{"compound": "Co2Pd3Ni4", "space_group": "C2/m", "system": "(001) surface, 5.5 Å film", "method": "DFT (PBEsol)", "surface formation energy [J/m²]": 2.3}
{"compound": "(101)-oriented NaTlO2 surface", "space_group": "I4_1/amd", "system": "thickness t = 8.5 Å", "method": "DFT (r2SCAN)", "surface formation energy [J/m²]": 0.6}